Calculated properties

| Compound | Space group | System | measured | Theory | Remark | Result |
|---|---|---|---|---|---|---|
| InBP₂ | R3m | biaxially strained by -3.6% in the (0001) plane | - | PET-OMAD-S (machine-learned potential) | - | strain energy 19.95 meV/atom; average in-plane stress (σ_xx + σ_yy)/2 (tensile > 0) -4.693 GPa |
| Al₄Se₃S | P3m1 | biaxially strained by +1.6% in the (0001) plane | - | MACE-MPA-0+D3(BJ) (machine-learned potential) | - | strain energy 4.065 meV/atom; average in-plane stress (σ_xx + σ_yy)/2 (tensile > 0) 1.600 GPa |
| InAlS₃ | R32 | - | - | SevenNet-l3i5 (machine-learned potential) | - | mean atomic volume 20.2 Å3/atom |
| PtCo₂Al₆ | Immm | at the lattice parameters of PtCo₂Si₆ | - | GGA-PBE | - | density of states within about 0.2 eV of the Fermi energy 0.536 states/eV per atom |
| NiCuAl | P3m1 | - | - | WC | - | density of states within about 0.2 eV of the Fermi energy 0.533 states/eV per atom; ⟨v_F⟩ 4.879 10⁵ m/s |
| Cr₂MnSb₃ | P-3m1 | biaxially strained by +0.5% in the (0001) plane | - | GGA-PBEsol | - | a 3.984 angstrom; c 16.77 angstrom; volumetric mass density 7.552 g/cc; ⟨d_NN⟩ 2.687 angstrom; minimum distance from Sb to its nearest neighbors 2.676 angstrom; longest center-to-vertex distance in the Sb coordination polyhedron 2.707 angstrom |
| Al2AsSb | C222 | -4.5% uniaxial strain along [100], other dimensions held | - | GGA-PBEsol | - | strain energy 15.59 meV/atom; stress along the uniaxial loading direction (positive for tension) -4.282 GPa |
| SiSe₂ | Ibam | at the lattice parameters of SiS₂ | - | PBE+D3(BJ) | - | bulk modulus B_0 29 GPa |
| WAg3 | I4/mmm | - | - | revTPSS | - | density of states within about 0.2 eV of the Fermi energy 0.970 states/eV per atom; ⟨v_F⟩ 2.213 10⁵ m/s |
| Ti2W | Cmmm | - | - | GGA-PBE | doubtful: it includes the strain energy of another functional's geometry | heat of formation 0.06 eV/atom |
| WMo₂Si₆ | C222 | biaxially strained by +0.5% in the (010) plane | - | GGA-PBEsol | - | a 4.602 angstrom; cell parameter along the b axis 7.906 angstrom; c 6.614 angstrom; volumetric mass density 7.511 g/cc; ⟨d_NN⟩ 2.562 angstrom; minimum distance from Si to its nearest neighbors 2.552 angstrom |
| GaAlSb₂ | P-4m2 | - | Al0.5Ga0.5Sb (alloy, F-43m): Knoop hardness = 335 kgf/mm² (polycrystal) | MACE-MPA-0+D3(BJ) (machine-learned potential) | - | c44 36.42 GPa; Poisson's ratio from the Hill-averaged bulk and shear moduli 0.304; H_V (empirical estimate) 3.946 GPa; longitudinal sound velocity v_l (polycrystalline) 4.354 km/s; polycrystalline shear wave velocity 2.308 km/s; Debye temperature derived from elastic moduli 250.6 K |